Simulation summary

180° domain wall parallel to (11-20) in BN (wurtzite, P6_3mc), armchair inversion domain boundary, -2% biaxial strain perpendicular to the c axis | r2SCAN+rVV10 (remark: this method missed its lab check) | normal expansion at the domain wall, δ⊥ 2 pm
180° domain wall parallel to (10-10) in GaP (wurtzite, P6_3mc), IDB*, zigzag orientation, biaxial strain ε = -3% in the plane normal to [0001] | r2SCAN+rVV10 (remark: this method missed its lab check) | normal expansion at the domain wall, δ⊥ 6 pm